Calculated properties

PBEsol ΔSCF on r²SCAN+rVV10 geometries run on Si(100)-(2×1) with the dangling bond of every dimer atom saturated by one F, surface Si atom (bonded to F and Si, and to O and Ru of the adsorbate; 0.8 Å below the adsorbate-free surface's top heavy atom) beside reacted RuO4 (split into O2Ru (on Si) and 2 × O (on Si)), adsorption density 0.85 nm⁻² (remark: its lab check passed, but had no case like this; other products may be lower) finished: EB(Si 2p3/2) (adsorbate-free surface E_vac = 0, calibrated to one experimental line) = 107.40 eV, XPS chemical shift of Si 2p3/2 from the substrate component = 1.76 eV